Calculations on [Cr(OH)(H2O)4]⁺(aq) (square pyramidal, quintet) with B3LYP-D4/C-PCM with no outer waters yield a Cr–O(hydroxide) bond distance of 1.938 angstrom, a distance from Cr to the nearest coordinated water oxygen of 2.090 angstrom and a maximum Cr–O(water) bond length of 2.430 angstrom.